Computed values

cubic RuOs3Si4 (No. 229); DFT (r2SCAN); shear modulus: 135 GPa; Young's modulus: 353 GPa